- YAgS₂ (P2₁2₁2₁, #19), zirconium-for-yttrium substitution, 12.5% Zr: r2SCAN cell parameter a 4.028 Å, b 6.621 Å, c 13.12 Å, average bond length at the dopant site (6 nearest neighbors) 2.638 Å, volume change per atom -1.577 %
- V₂GaC (P6₃/mmc, #194), lithium-for-gallium substitution, 1 in 8: r2SCAN cell parameter a 2.912 Å, c 12.87 Å, average bond length at the dopant site (12 nearest neighbors) 2.822 Å, volume change per atom 0.314 %
- GaAlAsSb (P3m1, #156), germanium-for-antimony substitution (next to 4 Ga), 1 in 9: r2SCAN cell parameter a 4.153 Å, c 20.52 Å, average bond length at the dopant site (4 nearest neighbors) 2.430 Å, volume change per atom -1.446 %
- LaPdP (P63/mmc): r2SCAN cell parameter a 4.280 Å [lab value: a = 4.269, c = 7.909 Å (Ni2In type)]
- NbSe5, I substituting for Se (next to 1 Nb and 2 Se) in a sheet, 1 in 30: PBEsol cell parameter a 3.471 Å, b 12.80 Å, thickness between the outermost atoms 4.370 Å, average bond length at the dopant site (3 nearest neighbors) 3.068 Å, per-atom area change ΔA/A0 3.242 %
- La₂PdCuGe₂ (P6̄m2, #187), silicon-for-germanium substitution (next to 3 Pd), 5.56% Si: r2SCAN cell parameter a 4.308 Å, c 8.457 Å, average bond length at the dopant site (3 nearest neighbors) 2.414 Å, volume change per atom -0.140 %
- RuNiCu₂Al₄ (Amm2, #38), silicon-for-aluminum substitution (site 1 of 2), 1 in 16: r2SCAN cell parameter a 3.016 Å, b 5.749 Å, c 11.65 Å, average bond length at the dopant site (14 nearest neighbors) 2.687 Å, volume change per atom -0.480 %
- Ce₄N₂Se₃, film with its surfaces parallel to the (110) planes, about 8 Å thick: PBEsol cell parameter a 6.305 Å, b 8.082 Å, average nearest-neighbor distance ⟨dNN⟩ 2.435 Å, thickness between the outermost atoms 7.589 Å
- Nb₂GaC (R3̄m, #166), cadmium-for-gallium substitution, 1 in 7: r2SCAN cell parameter a 3.147 Å, c 20.65 Å, average bond length at the dopant site (12 nearest neighbors) 3.033 Å, volume change per atom 0.996 %
- Fe3Co7Pd2 (Pmmm): r2SCAN cell parameter a 2.571 Å, b 7.136 Å, c 7.745 Å
- Pu₅Os₃ (C2/c, #15), lanthanum-for-plutonium substitution (6-fold site), 1 in 20: PBEsol cell parameter a 12.20 Å, b 10.49 Å, c 5.785 Å, average bond length at the dopant site (6 nearest neighbors) 3.028 Å, volume change per atom 1.837 %
- CaTeO₄ (Pbcn, #60), nitrogen-for-oxygen substitution (next to 2 Te), 1 in 32: HSE06 cell parameter a 5.256 Å, b 12.72 Å, c 5.005 Å, average bond length at the dopant site (2 nearest neighbors) 2.049 Å, volume change per atom 0.504 %
- Sr2Cu3Ga4Ge (P-4m2): r2SCAN cell parameter a 4.234 Å, c 10.67 Å
- Zr₅Pb₃ (P6₃/mcm, #193): r2SCAN cell parameter a 8.624 Å, c 5.872 Å [lab value: a = 8.53 Å (Mn5Si3 type)]
- Lu₄Hf₃O₁₂ (P1̄, #2): HSE06 cell parameter a 6.244 Å, b 6.271 Å, c 6.458 Å, theoretical density 9.815 g cm⁻³, average nearest-neighbor distance ⟨dNN⟩ 2.097 Å, shortest interatomic distance 2.044 Å
- chalcopyrite CuBS₂, titanium-for-copper substitution, 1 in 10: r2SCAN cell parameter a 5.030 Å, c 9.008 Å, average bond length at the dopant site (4 nearest neighbors) 2.378 Å, volume change per atom 1.328 %
- Sn₈Si₇C (P1, #1), gallium-for-silicon substitution (site 7 of 7), 1 in 14: r2SCAN cell parameter a 4.085 Å, b 9.416 Å, c 11.07 Å, average bond length at the dopant site (4 nearest neighbors) 2.556 Å, volume change per atom 0.159 %
- Ca₄In₈O₁₅N (P1, #1): PBEsol cell parameter a 5.562 Å, b 6.430 Å, c 10.84 Å
- Cd₄ZnS₄Te (Cm, #8): r2SCAN cell parameter a 7.224 Å, b 4.171 Å, c 17.39 Å
- KBa2TlI6 (R3): r2SCAN cell parameter a 8.871 Å, c 23.14 Å
- CaLa₂InO (P2/m, #10), iron-for-indium substitution, 1 in 6: PBEsol cell parameter a 4.769 Å, b 5.015 Å, c 5.032 Å, average bond length at the dopant site (12 nearest neighbors) 3.437 Å, volume change per atom -1.194 %
- Na₂PtSe₂ (Cmc2₁, #36): r2SCAN cell parameter a 3.709 Å, b 10.75 Å, c 11.31 Å, theoretical density 5.880 g cm⁻³, average nearest-neighbor distance ⟨dNN⟩ 2.674 Å, shortest interatomic distance 2.482 Å
- Ga₃AlN₄ (Pmm2, #25): HSE06 cell parameter a 3.157 Å, b 6.315 Å, c 4.460 Å
- HfPdNi (I4mm, #107): r2SCAN cell parameter a 3.288 Å, c 8.509 Å, theoretical density 12.40 g cm⁻³, average nearest-neighbor distance ⟨dNN⟩ 2.691 Å, shortest interatomic distance 2.659 Å